Calculated properties

The (001) surface of tetragonal B4 Co4 Mg1 Sc1 [P4/mmm, no. 123] (non-spin-polarized) was studied in DFT-r2SCAN, where its γ_surf equals 1.62 J/m^2. Within r2SCAN+rVV10, the (001) surface of monoclinic Br6 Cu2 Mo1 [C2/m, no. 12] is found to have a γ_surf of 0.13 J/m^2. The (100) surface of BaSr4Ca11O16 [I4/mmm] was studied in DFT-r2SCAN, where its γ_surf equals 0.62 J/m^2. Within DFT-r2SCAN, the (0001) surface of trigonal Cu3 Nd1 S3 [P-31m, no. 162] is found to have a γ_surf of 0.43 J/m^2. The (021) surface of monoclinic CuC6O4N6H4 [P21/c, no. 14] was studied in r2SCAN+rVV10, where its γ_surf equals 0.23 J/m^2. Within DFT-r2SCAN, the (0001) surface of H-phase Ti2CS is found to have a γ_surf of 1.72 J/m^2. Within r2SCAN+rVV10, the (20-1) surface of monoclinic In2 Mg2 Te5 [C2, no. 5] is found to have a γ_surf of 0.48 J/m^2. The (110) surface of tetragonal Ag7 K1 Nb4 O24 Ta4 [I4mm, no. 107] was studied in DFT-r2SCAN, where its γ_surf equals 1.18 J/m^2. The (10-17) surface of ThHfN2 [R-3m] was studied in DFT-r2SCAN, where its γ_surf equals 1.69 J/m^2. The (102) surface of tetragonal Cu4 Se3 Tl1 [P4/mmm, no. 123] was studied in DFT-r2SCAN, where its γ_surf equals 0.25 J/m^2. The (110) surface of V-phase Nb4Ni4Si7 (non-spin-polarized) was studied in DFT-r2SCAN, where its γ_surf equals 2.01 J/m^2. The (010) surface of orthorhombic In3 Pd1 [Cmcm, no. 63] was studied in DFT-r2SCAN, where its γ_surf equals 0.61 J/m^2. Within DFT-r2SCAN, the (120) surface of orthorhombic Bi2 O6 W1 [Aea2, no. 41] (remark: perhaps lowered by a distortion) is found to have a γ_surf of 0.68 J/m^2. Within r2SCAN+rVV10, the (10-14) surface of rhombohedral ordered KBr0.5Cl0.5 [R-3m, no. 166] is found to have a γ_surf of 0.20 J/m^2. Within DFT-r2SCAN, the (011) surface of KEr2CuSe4 [Cmcm] is found to have a γ_surf of 0.55 J/m^2. The (311) surface of monoclinic N2 Ti3 [C2/m, no. 12] was studied in DFT-r2SCAN, where its γ_surf equals 1.77 J/m^2.